Calculated properties

formula & case & functional & remark & C_Q (e²qQ/h) of ¹⁷O [MHz] \\
\hline
a-InGaZnO$_{4}$ at a low density of 4.75 g/cm³ & O atom (bonded to 2 Ga and 1 Zn; 2.86 Å from the defect) at an O vacancy holding one H (charge -1; as H on metal; the missing O was bonded to 1 In, 1 Ga and 1 Zn; nearest metals In at 2.0 Å, Zn at 2.0 Å, Ga at 2.0 Å, Ga at 3.0 Å and Zn at 3.7 Å) & HSE06 on r2SCAN geometries & such values missed their lab check; a learned potential made the glass; it may ionize in a larger cell; metals trap two of the electrons, and in HSE06 such forms are almost never as stable as charge +1 & 4.88 \\
a-In–Ga–Zn–O with cation ratio In:Ga:Zn = 10:1:1 & O atom (bonded to 3 In and 1 Zn; 3.81 Å from the defect) at interstitial H (charge -1; as a hydroxyl; nearest metals In at 2.4 Å, In at 2.5 Å, In at 2.6 Å, In at 2.9 Å and In at 3.1 Å) & LAK on r2SCAN geometries & such values missed their lab check; a learned potential made the glass; it may ionize in a larger cell; metals trap two of the electrons, and in HSE06 such forms are almost never as stable as charge +1 & 1.27 \\